DFT results

Within r2SCAN, LaRu2Ge2 [I4/mmm] is found to have an imaginary dielectric function ε2 (interband only) at 3 eV of 12 and an imaginary dielectric function ε2 (interband only) at 5 eV of 9.7.
Within r2SCAN, L10 PdAu is found to have an imaginary dielectric function ε2 (interband only) at 0.5 eV of 30, an imaginary dielectric function ε2 (interband only) at 0.75 eV of 29, an imaginary dielectric function ε2 (interband only) at 1 eV of 26, an imaginary dielectric function ε2 (interband only) at 1.25 eV of 22, an imaginary dielectric function ε2 (interband only) at 1.5 eV of 20 and an imaginary dielectric function ε2 (interband only) at 2 eV of 15.
Within r2SCAN, PdAuSn₄ [#14] is found to have an imaginary dielectric function ε2 (interband only) at 3 eV of 13 and an imaginary dielectric function ε2 (interband only) at 5 eV of 5.1.
Within r2SCAN, ThPd₅Cu₂ [#139] is found to have an imaginary dielectric function ε2 (interband only) at 3 eV of 15 and an imaginary dielectric function ε2 (interband only) at 5 eV of 9.3.
Mg₃Pd₁₂Pt [#123] was studied in r2SCAN, where its imaginary dielectric function ε2 (interband only) at 3 eV equals 11 and its imaginary dielectric function ε2 (interband only) at 5 eV equals 4.9.
La₂Ga₃Ge [#69] was studied in r2SCAN, where its imaginary dielectric function ε2 (interband only) at 0.5 eV equals 4.7, its imaginary dielectric function ε2 (interband only) at 0.75 eV equals 4.4, its imaginary dielectric function ε2 (interband only) at 1 eV equals 11, its imaginary dielectric function ε2 (interband only) at 1.25 eV equals 26, its imaginary dielectric function ε2 (interband only) at 1.5 eV equals 34 and its imaginary dielectric function ε2 (interband only) at 2 eV equals 16.
Within r²SCAN+rVV10, ordered LaSe₀.₂S₀.₈ [#71] is found to have an imaginary dielectric function ε2 (interband only) at 0.5 eV of 11, an imaginary dielectric function ε2 (interband only) at 0.75 eV of 5.8, an imaginary dielectric function ε2 (interband only) at 1 eV of 3.3, an imaginary dielectric function ε2 (interband only) at 1.25 eV of 2.2, an imaginary dielectric function ε2 (interband only) at 1.5 eV of 1.9 and an imaginary dielectric function ε2 (interband only) at 2 eV of 1.6.
AcPd₂Al₃ [#191] was studied in r2SCAN, where its imaginary dielectric function ε2 (interband only) at 0.5 eV equals 29, its imaginary dielectric function ε2 (interband only) at 0.75 eV equals 19, its imaginary dielectric function ε2 (interband only) at 1 eV equals 16, its imaginary dielectric function ε2 (interband only) at 1.25 eV equals 16, its imaginary dielectric function ε2 (interband only) at 1.5 eV equals 16 and its imaginary dielectric function ε2 (interband only) at 2 eV equals 20.